Computed values

Crystal & Space group & Case & Functional & Remark & Result \\
\hline
cadmium telluride & F$\bar{4}$3m & in shear on (001) along [100], other stresses relaxed & DFT (r2SCAN) & on a k-mesh that may miss the band edges & calculated E$_{gap}$ (shear strain = 0%) 1.16 eV; calculated E$_{gap}$ (shear strain = 1.4%) 1.12 eV; calculated E$_{gap}$ (shear strain = 3.5%) 1.06 eV; calculated E$_{gap}$ (shear strain = 7%) 0.94 eV; calculated E$_{gap}$ (shear strain = 10.5%) 0.81 eV; calculated E$_{gap}$ (shear strain = 14%) 0.66 eV \\
Ti$_2$AlN & P6$_3$/mmc & vacancy-assisted Na migration, on Al's site, paired with a vacancy of Al & optB86b-vdW on r2SCAN geometries & the same calculation in r2SCAN missed its lab check; diffusion in real samples may be far faster & equilibrium-vacancy diffusion activation energy with μ_Al set to bulk Al 3.88 eV \\
diamond (carbon) & - & Al-Al pair ($\mathrm{Al_{C}}$–$\mathrm{Al_{C}}$), charge +1, spin 1/2, about Cs symmetry, nucleus: C with 4 C at 1.53 to 1.54 Å, 2.4 Å from the atom with the most spin, mean of 2 alike & r2SCAN on HSE06 geometries & in a test radical the isotropic part was over 25% off the all-electron value & ¹³C Fermi contact term a 16.1 MHz; axial component b of the carbon-13 hyperfine tensor (A∥ = a + 2b) 4.89 MHz \\
amorphous In-Ga-Zn oxide (In:Ga:Zn = 1:2:1) & - & Zn atom (bonded to 4 O; 2.87 Å from the defect) at interstitial H (charge -1; as a hydroxyl; nearest metals Zn at 2.5 Å, Ga at 2.5 Å, Ga at 2.6 Å, Zn at 2.9 Å and Ga at 3.1 Å) & HSE06 on r2SCAN geometries & such values missed their lab check; a learned potential made the glass; it may ionize in a larger cell; metals trap two of the electrons, and in HSE06 such forms are almost never as stable as charge +1; includes a lasting rearrangement of the glass & nuclear quadrupole coupling constant C_Q of ⁶⁷Zn -10.1 MHz \\
low-cristobalite SiO$_2$(101) (single-silanol coverage: 4.9 nm⁻²) & - & band of the antisymmetric In-O stretch of OH bonded to In (one mode per cell) at the reacting site before the step In-O-H* + HfCl4 → In-O-HfCl3* + HCl (earlier: InMe3 binds at O-H and loses Me as CH4, then H2O replaces the grafted group's Me with OH, releasing CH4 (twice)), 1.6 nm² cell & r2SCAN+rVV10 & not checked against measurements & I$_{IR}$ per cell (E ⊥ surface) 1.3 km/mol \\
amorphous gallium-zinc oxide (5:1 Ga:Zn) & - & O atom (bonded to 3 Ga; 2.72 Å from the defect) at an O vacancy holding two H (charge 0; as two H on metals; the missing O was bonded to 3 Ga; nearest metals Ga at 1.7 Å, Ga at 1.9 Å, Ga at 2.1 Å, Zn at 2.9 Å and Ga at 3.0 Å) & DFT (r2SCAN) & such values missed their lab check; a learned potential made the glass & ¹⁷O QCC (C_Q) 4.16 MHz; EFG asymmetry parameter η 0.66 \\
bare monoclinic HfO2(-111) & - & O atom (in C9H21O3Ti; bonded to C and Ti) of the adsorbed product of the step Ti(OiPr)4 → Ti(OiPr)3* + OiPr*, coverage 0.76 per nm² & r2SCAN+rVV10 & the product may have lower forms & O–C bond length 1.42 Å; O–Ti bond length 1.78 Å; z − z(top heavy atom of the adsorbate-free surface) 2.6 Å \\
wurtzite gallium nitride & - & vacancy-Ge pair ($\mathrm{V_{N}}$–$\mathrm{Ge_{Ga}}$), net spin 1 μB at charge +1 and 0 μB at charge 0 & HISS & such barriers missed their lab check, and real ones can be far lower & classical barrier for electron capture at charge state +1 (configuration-coordinate diagram) 0.08 eV; Marcus barrier for electron capture in charge state +1 0.08 eV; classical barrier to hole trapping by the defect in charge state 0, from configuration-coordinate curves 2.49 eV; Marcus activation energy for hole capture by the defect in charge state 0 2.05 eV \\
one F atom replacing one O atom in a-InGaZnO$_4$ at a reduced density of 5.24 g/cm³ & - & at an O site originally bonded to Ga at 1.83 Å, Zn at 1.98 Å, In at 2.05 Å & HSE06 (relaxed in HSE06) & a learned potential made the glass; not checked against measurements; one site in one model & Fermi level, counted upwards from the conduction band minimum, at which the ion takes two electrons and parts into a neutral O vacancy and a distant ion (charge +1) 0.16 eV \\
V_O + 2 F near the m-HfO$_2$(001)/a-SiO$_2$ interface & - & 0.7 Å into the monoclinic HfO2 from interface 1 & hybrid DFT (HSE06) & one site in one model; shallow levels aren't counted; includes a wider rearrangement of the stack & preferred charge state with E$_F$ at the top of the valence band of monoclinic HfO$_2$ 2 e; equilibrium charge state q for E$_F$ at the monoclinic HfO$_2$ CBM 0.00 e \\
amorphous phase of In-Ga-Zn-O with 1:4:1 cation stoichiometry & - & metal with a share of the trapped electrons at interstitial H (charge -1; with two electrons trapped on metals) & r2SCAN ΔSCF & not checked against measurements; a learned potential made the glass; some sites may ionize in a larger cell; some sites aren't minima in HSE06; most sites include a lasting rearrangement of the glass; most sites are probably less stable than at charge +1 & In 3d ΔBE spread (1σ over the 33 selected sites that are In) 0.26 eV \\
gas-phase ligand exchange SiH3N(CH3)2 + SiH(CH3)3 → SiH4 + Si(CH3)3(N(CH3)2) & - & - & ωB97X-D3(BJ) & - & activation entropy at 298 K and 1 bar relative to the separated reactants on the singlet surface -198.5 J/(mol K); ZPE(TS) − ΣZPE(isolated reactants) for the singlet path 8.7 kJ mol⁻¹ \\
Hf$_{0.5}$Zr$_{0.5}$O$_2$:Ce (Pca2₁, Ce on 12.5% of cation sites) & - & (111) film at +2% biaxial strain, one quasi-random Hf14Zr14Ce4O64 cell, uniform polarization reversal with oxygen crossing the cation planes, through Pbcm & DFT (r2SCAN) & the same calculation in r2SCAN+rVV10 missed its lab check; real films switch at far lower fields & intrinsic coercive field from max. dE/dP along the path, forward switching 15.4 MV/cm; intrinsic switching field from the maximum slope of the energy path, backward 15.7 MV/cm \\
w-ZnO with 8.33% In and 4.17% compensating vacancies on the cation sublattice & - & stress-free, one quasi-random Zn42In4O48 cell & r2SCAN+rVV10 & not checked against measurements & square of the thickness-mode electromechanical coupling factor k$_t$ 17.9 % \\
dissociation step Co(CO)$_4$(ad) → Co(CO)$_3$(ad) + CO(ad) on Al/Co-terminated CoAl(110) precovered with 17.6 × 10¹⁴ Co atoms/cm² & - & 0.91 nm² cell & r2SCAN+rVV10//rev-vdW-DF2 & the same calculation in rev-vdW-DF2 missed its lab check on clean surfaces' barriers; the energy of spin polarization is rev-vdW-DF2's; an adsorbed state may be short-lived; it may split as it lands; the slab's lower magnetic state isn't used; may be off by tenths of an eV, from the treatment of spin & activation energy from the adsorbed reactant 0.20 eV \\
Sr adatom on a free-standing InSe monolayer containing a single top-layer Se vacancy & - & - & rev-vdW-DF2 on r2SCAN+rVV10 geometries & not checked against measurements; leaving the opening costs more; a lower state that displaces an atom of the sheet isn't counted & through-plane migration barrier across the sheet from the deepest site 1.14 eV \\